aqueous [Ca(C3H2O4)(H2O)7] complex, square antiprismatic, singlet, ligand bound by 1 carboxyl O; ligand, in any protonation state: malonate; B3LYP-D4/C-PCM with 12 explicit outer waters; Ca–O(ligand carboxyl) bond distance (mean): 2.404 angstrom; average Ca–OH₂ bond length: 2.522 angstrom; number of H-bonds donated to outer-shell waters: 9; number of H-bonds accepted from outer-shell waters: 9